tetragonal AgGd3Rh2 (P4/mmm) by r²SCAN => mean Bader basin volume (Gd) 17.7 Å³, mean Bader basin volume (Rh) 25.3 Å³, mean Bader basin volume (Ag) 27.1 Å³
LaYAl3 (Cmcm) by r²SCAN => mean Bader basin volume (La) 24.8 Å³, mean Bader basin volume (Y) 19.4 Å³, mean Bader basin volume (Al) 28.1 Å³
orthorhombic Mo2O8SmTl (Pbcn) by r²SCAN => mean Bader basin volume (Tl) 30.8 Å³, mean Bader basin volume (Sm) 14.8 Å³, mean Bader basin volume (Mo) 10.1 Å³, mean Bader basin volume (O) 15.7 Å³
monoclinic Si2Sr3Zn (P21/c) by r²SCAN => mean Bader basin volume (Sr) 23.7 Å³, mean Bader basin volume (Zn) 30.8 Å³, mean Bader basin volume (Si) 47.9 Å³
orthorhombic NiTiZr (Pnma) by r²SCAN => mean Bader basin volume (Zr) 16.5 Å³, mean Bader basin volume (Ti) 11.7 Å³, mean Bader basin volume (Ni) 22.3 Å³
orthorhombic CuGe6La2 (Amm2) by r²SCAN => mean Bader basin volume (La) 22.1 Å³, mean Bader basin volume (Cu) 14.2 Å³, mean Bader basin volume (Ge) 22.5 Å³
Ba8P3NI4 (R-3m) by r2SCAN+rVV10 => mean Bader basin volume (Ba) 29.8 Å³, mean Bader basin volume (P) 42.5 Å³, mean Bader basin volume (N) 26.4 Å³, mean Bader basin volume (I) 53.1 Å³
tetragonal AlZr4 (I4/m) by r²SCAN => mean Bader basin volume (Zr) 21.1 Å³, mean Bader basin volume (Al) 24.2 Å³
tetragonal SnTa2 (I4/mmm) by r²SCAN => mean Bader basin volume (Ta) 18.0 Å³, mean Bader basin volume (Sn) 20.9 Å³
tetragonal AlIrTa (I4mm) by r²SCAN => mean Bader basin volume (Ta) 16.3 Å³, mean Bader basin volume (Ir) 21.7 Å³, mean Bader basin volume (Al) 7.6 Å³
tetragonal Cu2HgO4 (I41/a) by r²SCAN => mean Bader basin volume (Cu) 8.9 Å³, mean Bader basin volume (Hg) 16.6 Å³, mean Bader basin volume (O) 10.8 Å³
orthorhombic KLuMgTe3 (Cmcm) by r2SCAN+rVV10 => mean Bader basin volume (K) 22.9 Å³, mean Bader basin volume (Lu) 16.1 Å³, mean Bader basin volume (Mg) 6.8 Å³, mean Bader basin volume (Te) 50.7 Å³
UPuFeRu (F-43m) by r²SCAN => mean Bader basin volume (U) 18.4 Å³, mean Bader basin volume (Pu) 18.3 Å³, mean Bader basin volume (Fe) 12.6 Å³, mean Bader basin volume (Ru) 17.6 Å³
MnIn2IO8 (Cmmm) by r²SCAN => mean Bader basin volume (Mn) 8.7 Å³, mean Bader basin volume (In) 11.4 Å³, mean Bader basin volume (I) 8.5 Å³, mean Bader basin volume (O) 13.0 Å³
trigonal C2In2NbTi3 (P3m1) by r²SCAN => mean Bader basin volume (Ti) 10.2 Å³, mean Bader basin volume (Nb) 14.6 Å³, mean Bader basin volume (In) 24.9 Å³, mean Bader basin volume (C) 13.1 Å³
trigonal Al2Mg3Pd4 (P-3m1) by r²SCAN => mean Bader basin volume (Mg) 5.6 Å³, mean Bader basin volume (Pd) 25.4 Å³, mean Bader basin volume (Al) 10.1 Å³